- Au2AgNiIn2 (space group C2, No. 5), +1% biaxial strain in the (010) plane: DFT (r2SCAN) longest Au bond length in the first coordination shell 3.098 Å, strain perpendicular to the (010) plane -1.151 %
- La2AgAuIn2Ga4 (space group C2, No. 5), +0.8% biaxial strain in the (001) plane: DFT (r2SCAN) longest Au bond length in the first coordination shell 2.718 Å, strain perpendicular to the (001) plane -0.636 %
- ordered Ba0.5Sr0.5Au2AgZn2 (space group C2/m, No. 12), at 3 GPa: DFT (r2SCAN) longest Au bond length in the first coordination shell 3.315 Å, dilatation ΔV/V -4.151 %
- AuGaTe2 (space group P1, No. 1), -1% biaxial strain in the (001) plane: r2SCAN+D3(BJ) longest Au bond length in the first coordination shell 3.601 Å